First-principles data

| crystal | space group | theory | result |
|---|---|---|---|
| monoclinic BiRhSc₄ | P2₁/m, No. 11 | r2SCAN meta-GGA | mean atoms-in-molecules (AIM) basin volume for Sc 14.9 Å3; mean atoms-in-molecules (AIM) basin volume for Rh 32.9 Å3; mean atoms-in-molecules (AIM) basin volume for Bi 41.3 Å3 |
| monoclinic C₁₅H₁₂ClN₃O₄ | Cc, No. 9 | r2SCAN+rVV10 | mean atoms-in-molecules (AIM) basin volume for C 9.5 Å3; mean atoms-in-molecules (AIM) basin volume for H 5.7 Å3; mean atoms-in-molecules (AIM) basin volume for O 16.1 Å3; mean atoms-in-molecules (AIM) basin volume for N 11.5 Å3; mean atoms-in-molecules (AIM) basin volume for Cl 28.8 Å3 |
| monoclinic Br₃H₄NSn | P2₁, No. 4 | r2SCAN+rVV10 | mean atoms-in-molecules (AIM) basin volume for N 15.3 Å3; mean atoms-in-molecules (AIM) basin volume for H 3.1 Å3; mean atoms-in-molecules (AIM) basin volume for Sn 23.8 Å3; mean atoms-in-molecules (AIM) basin volume for Br 39.6 Å3 |
| rhombohedral I₆InLiNa₂ | R3, No. 146 | r2SCAN+rVV10 | mean atoms-in-molecules (AIM) basin volume for Na 9.7 Å3; mean atoms-in-molecules (AIM) basin volume for Li 4.3 Å3; mean atoms-in-molecules (AIM) basin volume for In 17.8 Å3; mean atoms-in-molecules (AIM) basin volume for I 51.6 Å3 |
| rhombohedral Ni₇Si₂Y₃ | R3̄m, No. 166 | r2SCAN meta-GGA | mean atoms-in-molecules (AIM) basin volume for Y 14.5 Å3; mean atoms-in-molecules (AIM) basin volume for Ni 14.9 Å3; mean atoms-in-molecules (AIM) basin volume for Si 12.8 Å3 |
| MgZr3N | Pmmm | r2SCAN meta-GGA | mean atoms-in-molecules (AIM) basin volume for Mg 9.9 Å3; mean atoms-in-molecules (AIM) basin volume for Zr 23.9 Å3; mean atoms-in-molecules (AIM) basin volume for N 14.1 Å3 |
| Bi6O5F8 | P1 | r2SCAN meta-GGA | mean atoms-in-molecules (AIM) basin volume for Bi 17.6 Å3; mean atoms-in-molecules (AIM) basin volume for O 13.7 Å3; mean atoms-in-molecules (AIM) basin volume for F 13.6 Å3 |
| tetragonal Cl₄CsSnTl | I4mm, No. 107 | r2SCAN+rVV10 | mean atoms-in-molecules (AIM) basin volume for Cs 40.5 Å3; mean atoms-in-molecules (AIM) basin volume for Tl 35.6 Å3; mean atoms-in-molecules (AIM) basin volume for Sn 20.9 Å3; mean atoms-in-molecules (AIM) basin volume for Cl 34.8 Å3 |
| Sn6As2Te3S | C2/m | r2SCAN+rVV10 | mean atoms-in-molecules (AIM) basin volume for Sn 23.6 Å3; mean atoms-in-molecules (AIM) basin volume for As 27.1 Å3; mean atoms-in-molecules (AIM) basin volume for Te 35.0 Å3; mean atoms-in-molecules (AIM) basin volume for S 26.5 Å3 |
| Pt6Cu5Ge | Cmmm | r2SCAN meta-GGA | mean atoms-in-molecules (AIM) basin volume for Pt 17.0 Å3; mean atoms-in-molecules (AIM) basin volume for Cu 10.1 Å3; mean atoms-in-molecules (AIM) basin volume for Ge 11.1 Å3 |
| Sr2InTaO6 | Fm-3m | r2SCAN meta-GGA | mean atoms-in-molecules (AIM) basin volume for Sr 17.1 Å3; mean atoms-in-molecules (AIM) basin volume for In 10.6 Å3; mean atoms-in-molecules (AIM) basin volume for Ta 8.6 Å3; mean atoms-in-molecules (AIM) basin volume for O 13.9 Å3 |
| tetragonal Ga₂Ni₅Sn | I4/mmm, No. 139 | r2SCAN meta-GGA | mean atoms-in-molecules (AIM) basin volume for Ni 11.9 Å3; mean atoms-in-molecules (AIM) basin volume for Ga 11.5 Å3; mean atoms-in-molecules (AIM) basin volume for Sn 15.5 Å3 |
| Am(H2SO4)2(HSO4)2 | P-1 | r2SCAN+rVV10 | mean atoms-in-molecules (AIM) basin volume for Am 22.3 Å3; mean atoms-in-molecules (AIM) basin volume for H 1.4 Å3; mean atoms-in-molecules (AIM) basin volume for S 3.6 Å3; mean atoms-in-molecules (AIM) basin volume for O 16.8 Å3 |
| zircon ErO₄V | - | r2SCAN meta-GGA | mean atoms-in-molecules (AIM) basin volume for Er 12.1 Å3; mean atoms-in-molecules (AIM) basin volume for V 7.4 Å3; mean atoms-in-molecules (AIM) basin volume for O 14.5 Å3 |
| tetragonal Ag₂AlMgSr | I4̄m2, No. 119 | r2SCAN meta-GGA | mean atoms-in-molecules (AIM) basin volume for Sr 20.6 Å3; mean atoms-in-molecules (AIM) basin volume for Mg 8.0 Å3; mean atoms-in-molecules (AIM) basin volume for Ag 34.2 Å3; mean atoms-in-molecules (AIM) basin volume for Al 19.9 Å3 |
| orthorhombic AlBCr | Cmcm, No. 63 | r2SCAN meta-GGA | mean atoms-in-molecules (AIM) basin volume for Cr 11.5 Å3; mean atoms-in-molecules (AIM) basin volume for Al 9.7 Å3; mean atoms-in-molecules (AIM) basin volume for B 9.2 Å3 |